Calculated properties

Calculations on Ta(i)⁰ in TaSi5Ge6 (space group P-4m2, No. 115) (24-atom host supercell) with DFT (PBEsol) yield a largest shift of a host atom of 0.195 Å. With HSE06@PBE, we obtain for the (100) surface of Mg2SnSiN4 (space group I-4) (4.7 Å film) a calculated smallest direct gap of 1.748 eV.